Compound & Symmetry & Case & Theory & Remark & Result \\
\hline
Rb$_{2}$MgIBr$_{3}$ & Immm & P = 6 GPa & GGA-PBEsol & - & cell volume per atom 30 Å3/atom \\
W$_{3}$MoN$_{4}$ & Fdd2 & - & r²SCAN & - & theoretical density 14.29 g/cm^3; nearest-neighbor distance averaged over all atoms 2.175 angstrom; cell parameter a 5.727 angstrom; lattice parameter b 11.51 angstrom; cell length c 9.921 angstrom \\
C$_{4}$H$_{12}$CuN$_{2}$O$_{4}$ & P2$_{1}$/c & P = 0.5 GPa & PBEsol+D3(BJ) & - & theoretical band gap 0.7 eV \\
Sr$_{3}$Fe$_{2}$O$_{4}$Cl$_{2}$ & I4/mmm & - & r²SCAN+rVV10 & - & net magnetic moment μ 0.7 Bohr magnetons per atom \\
NaAgIn$_{2}$Se$_{4}$ & Fmm2 & - & GGA-PBEsol & - & cell volume per atom 29 Å3/atom \\
ZrSeTe & Immm & at 4.5 GPa & HISS & - & theoretical band gap 0.0 eV \\
MoNb$_{6}$Au & Amm2 & - & PET-MAD-S 1.6 (machine-learned potential) & - & bulk modulus 146 GPa \\
Ti$_{7}$Fe$_{4}$Co$_{2}$ & C2/m & P = 12 GPa & r²SCAN & doubtful: it relaxed to a cell whose proportions differ from the given one's by over 8% & net magnetic moment μ 0.4 Bohr magnetons per atom \\
Ca$_{6}$SbP$_{5}$ & P31m & - & PET-OMat-S (machine-learned potential) & - & cell volume per atom 26 Å3/atom \\
Tl$_{3}$AsS$_{3}$ & R3m & -1.6% equibiaxial strain in (0001) & vdW-DF-cx & - & energy difference ΔE with respect to the unstrained lattice 1.864 meV atom⁻¹; mean biaxial stress (tension positive) -0.733 GPa \\
Ba2In2O5 & Ima2 & -2% uniaxial strain along [010] & GGA-PBEsol & doubtful & hole effective mass m$_{h}$* harmonically averaged over directions 0.685 m_e \\
PbGe$_{3}$C$_{2}$ & P3m1 & -2.25% biaxial strain parallel to (11-20), zero out-of-plane strain & r²SCAN & - & nearest-neighbor distance averaged over all atoms 2.032 angstrom; shortest Ge nearest-neighbour distance 1.925 angstrom; longest Ge–neighbour distance in the first coordination sphere 2.178 angstrom \\